DFT results

anatase-phase TiO2 with 1 Ti replaced by Er and 1 O replaced by F in a cell of 16 formula units, lowest arrangement found, stress-free, space group Pm, the ideal anatase cell's axes a ≤ b, single domain at 0 K and fixed strain
functional: r2SCAN+rVV10 with PBEsol's Born charges and ε∞
remark: this method missed its lab check; functionals disagree on whether it's polar; seems to include a switch that may be irreversible; the cell is polar, so this may be a frozen ferroelectric's response
permittivity between fields of ±1 MV/cm (along b): 85.6
polarization induced by 1 MV/cm (along b, in the stiffer sense): 5.51 μC/cm²
energy density stored at 1 MV/cm (along b, in the stiffer sense): 2.68 J/cm³
polarization induced by 1 MV/cm (along b, in the softer sense): 9.48 μC/cm²
energy density stored at 1 MV/cm (along b, in the softer sense): 2.94 J/cm³

HfSiO4 (I41/amd), Co on Hf's site, charge -2, spin 3/2, about Cs symmetry, nucleus: O with 1 Si at 1.61 Å, 1 Hf at 2.16 Å and 1 Co at 2.19 Å, 2.19 Å from the atom with the most spin
functional: HSE06
remark: the sign means little, as η is near 1
quadrupole coupling eQVzz/h of ¹⁷O: 2.78 MHz
field-gradient asymmetry η: 1

zero-bias junction of w-Al0.67Sc0.33N(0001) with Ti-terminated TiN(111) on both sides, 8 cation planes thick, ordered alloy with zigzag chains of the rarer cation, rock-salt TiN strained to fit the film, abrupt single-domain model, with Hf in place of all the outermost cations at its top interface, polarized away from the top interface, planes counted from the interface that the polarization points away from
functional: r2SCAN+rVV10
remark: not checked against measurements; the electrode is strained by up to 5.6%
mean cation Bader charge in cation plane 1: 1.57 e
mean cation Bader charge in cation plane 2: 2.19 e
mean cation Bader charge in cation plane 3: 2.22 e
mean cation Bader charge in cation plane 4: 2.23 e
mean cation Bader charge in cation plane 5: 2.23 e
mean cation Bader charge in cation plane 6: 2.23 e

single Pt adatom atop a coherently strained Cu monolayer on Pt(111)
functional: RPBE
remark: not checked against measurements; the added element's arrangement is assumed
hopping diffusion barrier in the easiest direction: 0.109 eV
barrier for exchange with a surface atom: 0.519 eV

monoclinic ZrO2 (P21/c), F on O's site next to F on O's site, charge +1, spin 1/2, on the O site with 3 Zr at a mean 2.09 Å and the O site with 3 Zr at a mean 2.09 Å, about C1 symmetry, nucleus: F with 3 Zr at 2.15 to 2.29 Å, part of the defect, 2.21 Å from the atom with the most spin
functional: DD-PBE0 on HSE06 geometries
isotropic ¹⁹F hyperfine coupling a: 5.05 MHz
axial ¹⁹F hyperfine coupling b (A∥ = a + 2b): 23.8 MHz
net spin on the atom (in its Voronoi cell): 0.045 electrons

HCOOH(a) → HCOO(a) + H(a) on the Mo(110) surface with a preadsorbed iodine density of 5.3 atoms/nm², 1.12 nm² cell
functional: r2SCAN+rVV10//rev-vdW-DF2
remark: the same calculation in rev-vdW-DF2 missed its lab check on clean surfaces' barriers; the layer rearranges into a higher form than its reference, and a lower one may exist
activation barrier from the adsorbed reactant: 0.38 eV
reverse activation barrier from the separately adsorbed products: 1.52 eV
energy of the transition state less that on the clean surface, both relative to the gas: 0.61 eV

ZB BeO containing 25% zinc (cation basis), stress-free, one quasi-random Be36Zn12O48 cell
functional: LDA
remark: not checked against measurements
energy relative to the wurtzite phase: 12.2 meV per formula unit

pristine Co(0001), Cl atom (bonded to 3 Co of the surface; one of 3 alike) of the adsorbed product of the step MoCl3* → MoCl2* + Cl* (earlier: MoCl5 dissociates at its bond to Cl, then the fragment gives Cl to the face), coverage 1.19 per nm²
functional: PBEsol ΔSCF on r2SCAN+rVV10 geometries
remark: not checked against measurements; the product may have lower forms
core-level Cl 2p3/2 binding-energy shift (relative to Cl bonded to H in gaseous HCl, after adding the adsorbate-free surface's work function): -3.65 eV

cadmium(II) telluride (CdTe), F substituting for Te neighboring a Cd monovacancy (F_Te–V_Cd), charge +1, Cs symmetry, local vibrational mode: the 2nd highest of 2 found about its light atoms
functional: HSE06 at r2SCAN's lattice
remark: the structure may be metastable in r2SCAN
harmonic wavenumber (64-site cell, one k-point): 203 cm-1

InSb (space group F-43m) doped with 9.0×10²⁰ cm⁻³ C occupying 6.25% of the In sublattice, periodic array of neutral dopants, at the undoped r2SCAN+rVV10 lattice, no spin-orbit coupling
functional: TASK on r2SCAN geometries
remark: not checked against measurements; its carriers are neither clearly free nor bound
shift of the valence band edge on doping (aligned at the host's cores): -0.063 eV
spectral weight kept by the valence band edge: 90 %
share of the valence band edge on C: 1.0 %

activated complex in the gas-phase protolytic reaction between Ti(CH3O)F3 and CH3OH that yields Ti(CH3O)2F2 and HF, singlet path
functional: ωB97X-D3(BJ)
Ti-F distance (breaking bond): 2.16 Å
Ti-F Mayer bond order (breaking bond): 0.40
H-O distance (breaking bond): 1.22 Å
H-O Mayer bond order (breaking bond): 0.41
Ti-O distance (forming bond): 1.94 Å
Ti-O Mayer bond order (forming bond): 0.64

Si-O scission by OH⁻(aq) in SiF3-OZr(OH)3 (Zr silicate cluster), 3 further explicit waters, etchant at 1 mol/L, associative path
functional: PBE0-D3(BJ)/SMD//B3LYP-D4
remark: this method missed its lab check; includes the metal's uptake of water; the metal may hold too few waters; forms with a further bridge, which can be much lower, were left out
Gibbs energy of the third intermediate relative to the separated reactants (adduct, 25 °C): -62.7 kJ/mol
Gibbs energy of the fourth transition state relative to the separated reactants (Si-O breaks, 25 °C): -30.5 kJ/mol
Gibbs energy of the product complex relative to the separated reactants (25 °C): -65.2 kJ/mol